Computed values

Q: What does r2SCAN+rVV10 give for HBr adsorbed on TiN(111) terminated by a NH monolayer that continues the N sublattice (coverage 1.08 per nm², reacted: split into Br (unbound) and H (on N), 1 Br-H bond opened) (remark: not checked against measurements; an idealized termination; other products may be lower)?
A: The adsorption energy with surface reaction, referenced to the gas-phase molecule (exothermic negative) is -1.00 eV.

Task: estimate the GGA-PBEsol result for perovskite NaTaO3 ((001) film at -3% biaxial strain, space group Pna21, pseudocubic axes a ≤ b) (remark: not checked against measurements).
Answer: cell parameter a 3.774 Å, b lattice parameter 3.774 Å, lattice parameter c 3.966 Å, V per formula unit 56.48 Å^3 and mean octahedron–anion–octahedron bond angle 154.3 degrees

Task: estimate the r2SCAN+rVV10 result for nickel cluster containing 2 atoms on alpha-cristobalite SiO2(101), single silanol density 4.9 per nm² (lowest-energy geometry found, no chemical reaction with the support) (remark: this method missed its lab check; rests on an intact structure that is metastable against reacting with the surface).
Answer: energy gain per atom on clustering of isolated adatoms (positive if clustering is favourable) 0.66 eV, single-atom removal energy, referenced to an isolated adatom on the surface 1.32 eV, E_form per atom (vs. bulk metal) 3.00 eV and average energy per atom needed to remove all atoms of the cluster from the surface to vacuum as free atoms 1.84 eV

Q: What does optB88-vdW//rev-vdW-DF2 give for HfSi(111) (Pnma) (outer planes as cut: Si/Si/Hf/Si at depths of 0.0/0.4/1.0/1.2 Å, axes: 6.9 × 3.8 × 5.2 Å) (remark: not checked against measurements)?
A: The electron work function is 4.77 eV.

Q: What does PBE0-D3(BJ)/SMD//B3LYP-D4 with no outer waters give for the aqueous conversion of [Mn(C2H3O2)(H2O)4]⁺ (distorted octahedral, sextet, ligand bound by 2 carboxyl O) to [Mn(C2H3O2)(H2O)3]⁺ (trigonal bipyramidal, sextet, ligand bound by 2 carboxyl O) (balanced by liquid water; ligand, in any protonation state: acetate) (remark: not checked against measurements)?
A: The Gibbs energy change under standard-state conditions at 25 °C is 12.5 kJ mol⁻¹.

Task: estimate the vdW-DF2 result for ZnEt2 adsorbed on W(110), with half a layer of O in threefold hollows (2×1) (coverage 0.88 per nm², reacted: split into ZnC2H5 (on W) and C2H5 (on W), 1 Zn-C bond opened) (remark: not checked against measurements; other products may be lower).
Answer: adsorption energy with surface reaction, referenced to the gas-phase molecule (exothermic negative) -1.10 eV

Task: estimate the r²SCAN result for a Ga atom (bonded to 4 O; 3.92 Å from the defect) at an O vacancy holding two H (charge +2; as one H on metal and a hydroxyl; the missing O was bonded to 2 Ga and 1 Zn; nearest metals Ga at 1.4 Å, Zn at 1.9 Å, Ga at 2.3 Å, Zn at 3.6 Å and Zn at 3.6 Å) in amorphous Ga-Zn-O with Ga:Zn = 1:5 (remark: not checked against measurements; a learned potential made the glass; includes a lasting rearrangement of the glass; without the cell's charged background, about 0.2 eV higher per unit of positive charge; with the core hole its sign may differ).
Answer: Ga 1s XPS binding energy shift (initial-state approximation) referenced to the mean of all Ga sites in the defect-free film 0.20 eV and initial-state chemical shift of the Ga 1s XPS binding energy from the same atom's defect-free value -0.33 eV

Task: estimate the ωB97M-V//ωB97X-D3(BJ) result for the gas-phase dissociative electron attachment e⁻ + SiMe(NCO) → Si(NCO)⁻ + CH3 (remark: not checked against measurements).
Answer: reaction threshold energy from thermochemistry at 0 K 2.03 eV

Task: estimate the r2SCAN on HSE06 geometries result for N_O–Va_Zn in wurtzite ZnO (charge +1, spin 1, about C1 symmetry, nucleus: Zn with 3 O at 1.92 to 1.95 Å and 1 N at 2.14 Å, 2.14 Å from the atom with the most spin) (remark: the isotropic part lacks core polarization).
Answer: isotropic part of the zinc-67 hyperfine coupling 18.8 MHz and Zn-67 anisotropic HFCC A_dip (A∥ = A_iso + 2A_dip) 3.30 MHz

Task: estimate the optB88-vdW//PBE0-D3(BJ) result for the gas-phase reaction RuF3 → RuF2 + F (remark: not checked against measurements; spin-orbit coupling is treated only roughly).
Answer: ΔH_298K of reaction 372.9 kJ mol⁻¹

Q: What does LAK on r2SCAN geometries give for an O atom (bonded to 2 Ga and 1 Zn; 2.64 Å from the defect) at interstitial H (charge -1; as a hydroxyl; nearest metals Zn at 2.5 Å, Ga at 2.7 Å, In at 2.9 Å, Ga at 3.3 Å and Ga at 3.6 Å) in a-InGaZnO4 (low density, 5.24 g/cc) (remark: such values missed their lab check; a learned potential made the glass; metals trap two of the electrons, and in HSE06 such forms are almost never as stable as charge +1; includes a lasting rearrangement of the glass)?
A: The ¹⁷O quadrupole coupling constant (C_Q) is 3.48 MHz.

Q: What does harmonic transition-state theory on RPBE//rev-vdW-DF2 give for SiH2F* → SiHF* + H* on the Si-terminated (10-11) surface of hexagonal MoSi2 (remark: the surface itself rearranges; a pose with a barely broken bond is lower)?
A: The log10 of the forward rate constant in s⁻¹ at 200 °C is 13.0, the log10 of the forward rate constant in s⁻¹ at 300 °C is 13.1 and the log10 of the forward rate constant in s⁻¹ at 400 °C is 13.1.

Task: estimate the CCSD(T)//ωB97X-D3(BJ) result for the gas-phase dissociative ionization e⁻ + BH(OMe)2 → BH(OMe)⁺ + OCH3 + 2 e⁻ (remark: not checked against measurements).
Answer: reaction threshold energy from thermochemistry at 0 K 12.18 eV

Task: estimate the r2SCAN on r2SCAN+rVV10 geometries result for an F atom (in F3Ge; bonded to Ge) of reacted GeF4 (split into F3Ge (on Cu) and F (on Cu)) on uncovered (111) face of copper (areal coverage of 1.14 per square nanometer) (remark: other products may be lower).
Answer: initial-state Bader charge of F (no core hole) -0.69 e, Bader charge of F with the core hole (hole charge included) 0.00 e and gain in QTAIM electron population of the adsorbate due to the core hole (exaggerates the charge transfer) 0.57

Q: What does rev-vdW-DF2//r2SCAN+rVV10 give for the reaction O-H* + Hf(MeCp)2Me(OMe) → O-Hf(MeCp)2(OMe)* + CH4 (Hf(MeCp)2Me(OMe) = methoxo(methyl)bis(methylcyclopentadienyl)hafnium) on amorphous Al2O3 surface with an OH density of 7.2 nm⁻² (A = 2.22 nm² per cell) (remark: r2SCAN+rVV10 missed its lab check on barriers; includes a rearrangement of the surface; one patch of a glass that a learned potential made; the slab has a lower form)?
A: The activation energy from the adsorbed state is 0.62 eV.

Q: What does HSE06 + Boltzmann transport with a constant mean free path give for La2Rh2In (P4/mbm) (DFT-r2SCAN optimised crystal structure) (remark: the same calculation in r2SCAN missed its lab check)?
A: The ordinary R_H at 295 K (H ∥ a, low-field limit, negative if electron-like) is -2.00 ×10⁻¹⁰ m³/C, the low-field ordinary R_H (295 K, H ∥ c) is -4.55 ×10⁻¹⁰ m³/C and the directional mean of the ordinary Hall coefficient for ω_cτ ≪ 1 at 295 K (R_H < 0 for electrons) is -2.85 ×10⁻¹⁰ m³/C.